Computed values

When triclinic Pt3S6Se2 (P1, triclinic) is calculated with LAK (remark: doubtful: it includes the strain energy of another functional's geometry), the formation energy is -0.2 eV/atom.
When VPtAl (F-43m) is calculated with DFT (r2SCAN), the formation energy is -0.7 eV/atom.
We ran PET-MAD-S 1.6 (machine-learned potential) on V2CN (P3m1) and found that its formation energy is -0.9 eV/atom.
When monoclinic GaSSeTl (C2/m, monoclinic) is calculated with SCAN+rVV10 (remark: doubtful: it includes the strain energy of another functional's geometry), the formation energy is -0.4 eV/atom.
When monoclinic Cu2MgS4Si (Pc, monoclinic) is calculated with r2SCAN+rVV10, the formation energy is -0.9 eV/atom.
We ran DFT (r2SCAN) on cubic Au2SnZn (Fm-3m, cubic) and found that its formation energy is 0.0 eV/atom.
We ran MS1 on orthorhombic Ag2F5OP (Imm2, orthorhombic) and found that its formation energy is -1.7 eV/atom.
We ran DFT (r2SCAN) on trigonal ordered ZnS0.5Se0.25Te0.25 (P3m1, trigonal) and found that its formation energy is -0.8 eV/atom.
We ran rMS-RPBEl on trigonal NbNi2TiZn2 (P-3m1, trigonal) (remark: doubtful: it includes the strain energy of another functional's geometry) and found that its formation energy is -0.3 eV/atom.
When trigonal CN3Nb2W2 (P3m1, trigonal) is calculated with DFT (r2SCAN), the formation energy is -0.7 eV/atom.
We ran hybrid DFT (HSE06) on trigonal ordered Hf0.75Zr0.25Se1.25Te0.75 (P3m1, trigonal) (remark: doubtful: it includes the strain energy of another functional's geometry) and found that its formation energy is -1.3 eV/atom.
When tetragonal LaPt2TiZn (I-4m2, tetragonal) is calculated with DFT (LDA) (remark: doubtful: it includes the strain energy of another functional's geometry), the formation energy is -0.8 eV/atom.
We ran DFT-PBEsol on trigonal AlMo2O8Rb (P-3m1, trigonal) and found that its formation energy is -2.3 eV/atom.
We ran hybrid DFT (HSE06) on orthorhombic O2Sr (Cmcm, orthorhombic) and found that its formation energy is -1.9 eV/atom. When O2Sr (I4/mmm) is measured, the formation enthalpy is -640 kJ/mol (298 K).
We ran DFT-PBEsol on trigonal ordered In0.5Ga0.5Sb (P3m1, trigonal) and found that its formation energy is -0.1 eV/atom.
When cubic BiIrTi (F-43m, cubic) is calculated with DFT (LDA), the formation energy is -0.4 eV/atom.
When rhombohedral Ca2InPd3 (R-3m, rhombohedral) is calculated with rVV10, the formation energy is -0.7 eV/atom.
We ran WC on cubic Cu4InSn (F-43m, cubic) (remark: doubtful: it includes the strain energy of another functional's geometry) and found that its formation energy is 0.0 eV/atom.
When monoclinic ordered Hf0.25Ti0.75S0.75Se1.25 (Pm, monoclinic) is calculated with rVV10, the formation energy is -1.3 eV/atom.
When GaAl2As3 (Cmc21) is calculated with DFT (LDA), the formation energy is -0.4 eV/atom.
We ran revTPSS on tetragonal LaSc (P4/nmm, tetragonal) and found that its formation energy is 0.1 eV/atom.
We ran r2SCAN+SOC on orthorhombic ordered PbSnS0.5Se1.5 (Pmm2, orthorhombic) and found that its formation energy is -0.5 eV/atom.
When tetragonal CGaSc2Zr (P4/mmm, tetragonal) is calculated with r2SCAN+D3(BJ)-ATM, the formation energy is -0.8 eV/atom.
When hexagonal GaMgNi2 (P63/mmc, hexagonal) is calculated with r2SCAN+rVV10, the formation energy is -0.3 eV/atom.
When orthorhombic Fe6GeSi2Sn3 (Immm, orthorhombic) is calculated with DFT (r2SCAN), the formation energy is 0.4 eV/atom.
We ran DFT-PBEsol on tetragonal As4BeMgPb2 (I-4, tetragonal) and found that its formation energy is 0.0 eV/atom.
When triclinic ordered NbSe1.25S0.25Te0.5 (P1, triclinic) is calculated with HSE06+D3(BJ), the formation energy is -0.9 eV/atom.
When orthorhombic Co2MnPd3Ti3Zr3 (Cmm2, orthorhombic) is calculated with hybrid DFT (HSE06), the formation energy is -0.3 eV/atom.
When monoclinic ordered Cs0.5Rb1.5TlAgTe2 (Pm, monoclinic) is calculated with DFT (r2SCAN), the formation energy is -0.8 eV/atom.
We ran PET-MAD-S 1.6+D3(BJ) (machine-learned potential) on tetragonal BaRaSe2 (P4/mmm, tetragonal) ((1+1) SL) and found that its formation energy is -2.3 eV/atom.
When monoclinic AlLaSe2 (P21/m, monoclinic) is calculated with DFT (LDA) (remark: doubtful: it includes the strain energy of another functional's geometry), the formation energy is -1.4 eV/atom.
We ran DFT (r2SCAN) on Zn2GeSiSb4 (I-42m) and found that its formation energy is 0.0 eV/atom.